DFT results

r2SCAN+rVV10 predicts that a substitutional iridium impurity at the rhodium site (Ir_Rh) in Rh2ZnGe (rhodium zinc germanide) (P4/mmm) (1/16 substitution) has a ΔE_sub of 0.63 eV. r²SCAN predicts that Nb substituting for Ta in TaO2 (I41/a) (1 in 8) has a ΔE_sub of 0.07 eV. optB88-vdW gives a substitutional germanium impurity at the phosphorus site (Ge_P) in CaZn2P2 (calcium zinc phosphide) (P-3m1) (1/12 substitution) (remark: doubtful: it includes the strain energy of another functional's geometry) a ΔE_sub of 1.65 eV. r2SCAN+rVV10+SOC predicts that a substitutional hafnium impurity at the molybdenum site (Hf_Mo) in NbMo2Si6 (niobium molybdenum silicide) (C222) (1/8 substitution) (remark: doubtful: it includes the strain energy of another functional's geometry) has a ΔE_sub of 0.04 eV. r2SCAN+D3(BJ)-ATM predicts that a substitutional lithium impurity at the zinc site (Li_Zn) (site 2 of 2) in CdHg2Zn2Te5 (cadmium mercury zinc telluride) (P1) (1/6 substitution) has a ΔE_sub of -0.47 eV. r²SCAN predicts that a substitutional selenium impurity at the silicon site (Se_Si) in cadmium silicon diphosphide chalcopyrite (1/8 substitution) has a ΔE_sub of 3.16 eV. r²SCAN gives a substitutional antimony impurity at the tellurium site (Sb_Te) (site 3 of 4) in Zn3Hg2SeTe4 (Cm) (1/12 substitution) a ΔE_sub of 1.30 eV. r²SCAN predicts that a substitutional yttrium impurity at the lanthanum site (Y_La) (site 2 of 3) in lanthanum(III) oxide (R-3) (1/12 substitution) has a ΔE_sub of -0.38 eV.